HSE predicts that Hf4Nb4NiPd3 in I4mm (remark: doubtful: it includes the strain energy of another functional's geometry) has an energy of mixing from HfNbPd and HfNbNi in the P4/nmm structure of 8.424 meV/atom.